First-principles data

NiPt in P2, No. 3, ε = +1.6% along [001], all other strain components zero
functional: PBE
computed band gap: 0.00 eV
measured: unstrained Pt0.5Ni0.5 (alloy, disordered fcc, Fm-3m): band gap = 0 eV (a metal, no gap)

BaOSeSr in P4/mmm, No. 123
functional: LDA
formation energy: -2.19 eV per atom

BaSrZr2O6 in P4/mmm, +0.8% uniaxial strain along [100]
functional: PBEsol
computed band gap: 3.20 eV

CGeSi₂ in P-4m2, No. 115
functional: PBE+D3(BJ)
density of states within about 0.2 eV of the Fermi level: 0.214 states/eV per atom
mean Fermi velocity: 5.181 10⁵ m/s

Ir₃La in R-3m, No. 166, under an applied pressure of 16 GPa
functional: r2SCAN
change in volume: -6.528 %

S₆Sn₂Ti in P-3m1, No. 164, +1.2% isotropic strain within the (0001) plane
functional: PBE+D3(BJ)
volume: 21.5 Å³ per atom

ordered Cd₀.₅Hg₀.₅S in P-4m2, No. 115
functional: PBEsol
lowest optical phonon at the zone centre (negative if imaginary): 35.24 cm⁻¹

Ta2O5 in Pmmn, +2% biaxial strain in the (100) plane, other dimensions held
functional: PBEsol
energy relative to the unstrained cell: 15.21 meV/atom
mean in-plane stress, positive in tension: 8.572 GPa

sigma-AlTa₂ in P4₂/mnm, No. 136
functional: r2SCAN
density of states within about 0.4 eV of the Fermi level: 0.569 states/eV per atom

C₂Si₂SnTa in P3m1, No. 156
functional: TPSS
density of states within about 0.2 eV of the Fermi level: 0.523 states/eV per atom

PtSi₂Zr in Pmn2₁, No. 31
functional: PBE
volume: 15.9 Å³ per atom

Cd₃SeTe₅Zn₃ in Cm, No. 8
functional: PBEsol
hole mass (harmonic mean over directions): 0.131 m_e

Co₃Ru₄ in R-3m, No. 166
functional: LDA
magnetic moment: 0.10 μB per atom

CInScTi in P-6m2, No. 187, [0001], [11-20] shear strain component = +5.4%
functional: LAK
computed band gap: 0.00 eV

AgCr₂CuSe₄ in Cm, No. 8, +3% isotropic strain within the (001) plane
functional: PBE
magnetic moment: 0.75 μB per atom

CeMg2Si2-type As₂BaPd₂
functional: PET-OMat-S (machine-learned potential)
remark: doubtful: it relaxed to a cell whose proportions differ from the given one's by over 8%
formation energy: -0.74 eV per atom